With r2SCAN meta-GGA, we obtain for ScZrPSe in R3m a CIE L* of 65, a CIELAB red-green coordinate a* of 7, a CIE 1976 b* coordinate of 1 and a colour coordinate C* (CIELAB) of 7.
Calculations on V11CrB8 in P2/m with r2SCAN meta-GGA yield a CIE L* of 78, a CIELAB red-green coordinate a* of 2, a CIE 1976 b* coordinate of 0.00 and a colour coordinate C* (CIELAB) of 2.
With r2SCAN meta-GGA, we obtain for ZrGa in I41/amd a CIE L* of 72, a CIELAB red-green coordinate a* of -1, a CIE 1976 b* coordinate of 0.00 and a colour coordinate C* (CIELAB) of 1.
Calculations on MgTi2Ni2 in P4/mbm, no. 127 with r2SCAN meta-GGA yield a CIE L* of 80, a CIELAB red-green coordinate a* of -2, a CIE 1976 b* coordinate of 3 and a colour coordinate C* (CIELAB) of 3.
Calculations on Hf6CuZn5 in Immm with r2SCAN meta-GGA yield a CIE L* of 79, a CIELAB red-green coordinate a* of -1, a CIE 1976 b* coordinate of 1 and a colour coordinate C* (CIELAB) of 1.
With r2SCAN meta-GGA, we obtain for Ir4Ag2B3 in Amm2, no. 38 a CIE L* of 72, a CIELAB red-green coordinate a* of 2, a CIE 1976 b* coordinate of -2 and a colour coordinate C* (CIELAB) of 3.
Calculations on Ti4WCo5 in P4/mmm, no. 123 with r2SCAN meta-GGA yield a CIE L* of 76, a CIELAB red-green coordinate a* of 2, a CIE 1976 b* coordinate of -4 and a colour coordinate C* (CIELAB) of 4.
With r2SCAN+rVV10, we obtain for Ba2Sc2Si2O in I4/mmm a CIE L* of 69, a CIELAB red-green coordinate a* of -6, a CIE 1976 b* coordinate of 4 and a colour coordinate C* (CIELAB) of 8.
With r2SCAN meta-GGA, we obtain for YCo2GeP in I4mm, no. 107 a CIE L* of 69, a CIELAB red-green coordinate a* of 2, a CIE 1976 b* coordinate of 0.00 and a colour coordinate C* (CIELAB) of 2.
Calculations on Ti3FeRh2 in Cmmm, no. 65 with r2SCAN meta-GGA yield a CIE L* of 77, a CIELAB red-green coordinate a* of 2, a CIE 1976 b* coordinate of 5 and a colour coordinate C* (CIELAB) of 5.
Calculations on Hf6ZrNb in Amm2, no. 38 with r2SCAN meta-GGA yield a CIE L* of 80, a CIELAB red-green coordinate a* of 1, a CIE 1976 b* coordinate of 5 and a colour coordinate C* (CIELAB) of 5.
With r2SCAN meta-GGA, we obtain for AgSe3 in I4/mmm, no. 139 a CIE L* of 97, a CIELAB red-green coordinate a* of -1, a CIE 1976 b* coordinate of 3 and a colour coordinate C* (CIELAB) of 3.
With r2SCAN meta-GGA, we obtain for LaAu2Al4Ge in P4/nmm, no. 129 a CIE L* of 75, a CIELAB red-green coordinate a* of -1, a CIE 1976 b* coordinate of -2 and a colour coordinate C* (CIELAB) of 2.
With r2SCAN meta-GGA, we obtain for ScPd2Si2 in P4/nmm a CIE L* of 75, a CIELAB red-green coordinate a* of 3, a CIE 1976 b* coordinate of 0.00 and a colour coordinate C* (CIELAB) of 3.
With r2SCAN meta-GGA, we obtain for MoMnGaC in P-6m2, no. 187 a CIE L* of 74, a CIELAB red-green coordinate a* of 5, a CIE 1976 b* coordinate of 0.00 and a colour coordinate C* (CIELAB) of 5.
Calculations on YScZn2 in P4/mmm, no. 123 with r2SCAN meta-GGA yield a CIE L* of 76, a CIELAB red-green coordinate a* of 1, a CIE 1976 b* coordinate of -1 and a colour coordinate C* (CIELAB) of 1.
Calculations on SrLa2Zn9 in R-3m, no. 166 with r2SCAN meta-GGA yield a CIE L* of 84, a CIELAB red-green coordinate a* of -1, a CIE 1976 b* coordinate of 0.00 and a colour coordinate C* (CIELAB) of 1.
With r2SCAN meta-GGA, we obtain for Y2PdAu3Ga4 in P-4m2, no. 115 a CIE L* of 79, a CIELAB red-green coordinate a* of 2, a CIE 1976 b* coordinate of 11 and a colour coordinate C* (CIELAB) of 11.
Calculations on ScZn11 in I4_1/amd, no. 141 with r2SCAN meta-GGA yield a CIE L* of 86, a CIELAB red-green coordinate a* of -2, a CIE 1976 b* coordinate of -1 and a colour coordinate C* (CIELAB) of 2.
Calculations on Y2Al2Ge in Cmcm, no. 63 with r2SCAN meta-GGA yield a CIE L* of 74, a CIELAB red-green coordinate a* of -2, a CIE 1976 b* coordinate of 0.00 and a colour coordinate C* (CIELAB) of 2.
Calculations on Ca2InSi2 in Cmmm with r2SCAN meta-GGA yield a CIE L* of 73, a CIELAB red-green coordinate a* of 7, a CIE 1976 b* coordinate of -2 and a colour coordinate C* (CIELAB) of 8.
Calculations on LaAu2Zn in Cmcm with r2SCAN meta-GGA yield a CIE L* of 83, a CIELAB red-green coordinate a* of -2, a CIE 1976 b* coordinate of 10 and a colour coordinate C* (CIELAB) of 10.
With r2SCAN meta-GGA, we obtain for TaAlB4 in P6/mmm a CIE L* of 77, a CIELAB red-green coordinate a* of 0.00, a CIE 1976 b* coordinate of 0.00 and a colour coordinate C* (CIELAB) of 0.00.
With r2SCAN meta-GGA, we obtain for PdCuIn4 in P4/mmm, no. 123 a CIE L* of 86, a CIELAB red-green coordinate a* of -2, a CIE 1976 b* coordinate of -7 and a colour coordinate C* (CIELAB) of 8.